Simulation summary

compound; symmetry; case; experiment; theory; remark; result
3C-SiC; F-43m; -; band gap = 2.4 eV (beta); HISS; -; "computed band gap by HISS 2.75 eV; computed excess of the least direct gap over the band gap by HISS 3.70 eV"
Mg6PtAg5; Cmmm; (010) slab; -; r2SCAN; -; work function 4.16 eV
Ni4CuZn3; P4/mmm; (201) slab, slab: large; -; r2SCAN; -; "adsorption energy of H by r2SCAN -0.818 eV; adsorption energy of CO by r2SCAN -2.11 eV; adsorption energy of H less that of CO by r2SCAN 1.30 eV"
chalcopyrite ZnGeP2; I-42d; (213) surface; -; r2SCAN; -; surface energy 1.00 J/m2
Ti4SnC3; P63/mmc; (10-12) slab; -; r2SCAN; -; surface energy 2.02 J/m2
Nb3Al2C; P4132; interstitial Ni; -; r2SCAN; -; "binding energy of one added Ni atom -2.43 eV; volume that one added Ni atom takes up 13.2 Å³; change of the cell's net moment with one Ni atom added 0.00 μB"
SrMg2P2; P-3m1; -; -; r2SCAN; -; computed least direct gap 2.62 eV
Sc6IrO12; R-3; -; -; r²SCAN+rVV10; -; formation energy -3.26 eV/atom
RbCuZrTe3; Cmcm; -; -; r²SCAN+rVV10; -; "density 5.68 g/cm³; energy above competing phases -33 meV/atom; cohesive energy 4.01 eV/atom"
Cu2SBr; I-42d; (101) slab; -; RPBE; relaxed again to a c axis 9% longer than its try's; "adsorption energy of O by RPBE 1.77 eV; adsorption energy of CO by RPBE -0.48 eV; adsorption energy of O less that of CO by RPBE 2.26 eV"
TaGe; Cmcm; (101) slab; -; r2SCAN; -; work function 4.26 eV
SrLaAl3O7; Cmm2; -; -; G₀W₀@r²SCAN; -; computed band gap by G0W0 7.21 eV
Al2SiSe; I-42d; (103) slab; -; r2SCAN; -; surface energy 0.89 J/m2
ScCuZn; Amm2; -; -; r2SCAN; -; volume 15.6 Å³/atom
Ba16HfZr3Ti12O48; I4mm; -; -; HSE06; -; computed band gap 3.59 eV
Ag7Sn3; C2/m; -; -; r²SCAN+rVV10; -; "elongation of the equilibrium shape 1.01; flatness of the equilibrium shape 1.03; mean surface energy of the equilibrium shape 0.849 J/m²; formation energy of a 5 nm particle 0.179 eV per atom; sphericity of the equilibrium shape 0.92"
AgCuIn2Sn2S8; C2221; (100) surface; -; r²SCAN+rVV10; may be polar; surface energy 0.72 J/m2
Na3Mn2SbO6; C2/m; -; -; r2SCAN; -; "shear modulus 57 GPa; Young's modulus 145 GPa"
Tc4FeGe3; P-31m; -; -; r2SCAN; -; energy of the cheapest swap of two unlike atoms 0.01 eV
Mg8Cd15SnS24; P1; spin polarisation off; -; r²SCANh; -; volume 24.6 Å³/atom
Ca4Fe9O17; C2; -; -; r2SCAN; -; "shear modulus 61 GPa; Young's modulus 161 GPa"
Ti8GeSi7; P-1; -; -; OFR2; -; volume 14.7 Å³/atom
Zn4Se3S; P-43m; -; -; r2SCAN; -; "density 5.02 g/cm³; energy above competing phases 7 meV/atom; cohesive energy 2.93 eV/atom"
Bi4Te5S; Cm; -; -; r²SCAN+rVV10; -; "binding energy of a hydrogen-like donor 0.8 meV; orbital radius of a hydrogen-like donor 141.0 Å; static permittivity that screens a point charge 68.1"
ZrCuSiAs-type LaMnAsO; P4/nmm; Cu interstitial; -; r2SCAN; -; "binding energy of one added Cu atom -2.57 eV; volume that one added Cu atom takes up 15.5 Å³; change of the cell's net moment with one Cu atom added 0.00 μB"
beta-vanadium pentoxide; P21/m; -; V2O5 (Pmmn): bulk modulus = 50 GPa; r²SCAN+rVV10; -; bulk modulus 66 GPa
LaSc15Ta16O64; C2; -; -; r2SCAN; -; net magnetic moment 0.00 μB/atom
Ti4O; Pmmm; -; -; r2SCAN; -; formation energy -1.21 eV/atom
CeMg3Pt2; Pmc21; -; -; r2SCAN; -; computed band gap 0.00 eV
Mg2CdO3; P-3m1; -; -; r2SCAN; -; "density 5.49 g/cm³; energy above competing phases 53 meV/atom; cohesive energy 4.52 eV/atom"
CoIn24Si11S36; P1; -; -; HSE06; -; computed least direct gap 1.34 eV
VO(AsO4); P21/c; -; -; an optimally tuned hybrid (PBE-based); -; "tuned share of exact exchange at short range 25.6 %; spread of the Wannier function that it's tuned on 1.72 Å²"